Formula  Space group  Case  Theory  Calculated band gap E_g [eV]  experiment
SiSe₂  P-3m1  biaxially strained by +1.5% in the (0001) plane  TASK  1.48  unstrained SiSe2 (phase not stated): band gap 2.4 eV
SiH₃BrClF  Pnma  -  DD-RSH-CAM  6.12  -
half-Heusler NiErSb  F-43m  biaxially strained by -1% in the (110) plane  HSE12s  0.00  -
Sn₈PtNi₇  P-3m1  -  SG4  0.00  -
Al₃Co₃MoTi  P-4m2  -  WC  0.00  -
SnFe₃Se₂  P6₃/mmc  constrained to the Fe₃SnTe₂ lattice  HSE06  0.00  -
AlAgYLa  P4mm  -  AM05  0.00  -
Sn₃SiS₄Se₄  P2/m  -  rev-vdW-DF2  0.49  -
Al₃Zr₅  I4/mcm  -  optB88-vdW  0.00  -
Hf2TiSe3Te3  P3m1  -  r2SCAN  0.00  -
In₂PdLaSi  I4mm  [001]–[100] shear strain: +5.4%  PBEsol  0.00  -
Zr2FeSi3  P63/mmc  -  PBEsol  0.00  -
C₆F₆  P2₁/c  -  HSE06+D3  4.70  C6F6 (fluorographene): optical gap 3.8 eV (298 K, sheets dispersed in acetone, band-to-band emission peak, photoluminescence)
AgTaO3  C2/m  -  M08-SO  6.14  -
SnCd₂GeP₄  Fmm2  -  HSE06  0.74  -
InB₃P₃As  Cm  +1% (001) biaxial strain, out-of-plane dimension fixed  HSE06  0.64  -
Al2Te3  I41md  -  HSE06  2.31  Al2Te3 (phase not stated): band gap 2.5 eV
Cu3Al2GaSe6  C2  -  GAM  0.82  -
Se₂S  P1  biaxially strained by -1.2% in the (001) plane  N12-SX  2.44  -
Ni₂UP₂  I4/mmm  +0.75% axial strain in the [110] direction  HSE06  0.00  -
Pb3SnO  Pm-3m  -  HSE06  0.00  -
RuPbO₃  P2₁/m  pressure: 4 GPa  vdW-DF2  0.43  -
Al₂In₄P₃As₃  P3m1  -  PBEsol  0.58  -
Zn₆S₂Te₃Se  P1  pressure: 2 GPa  HSE06  2.30  -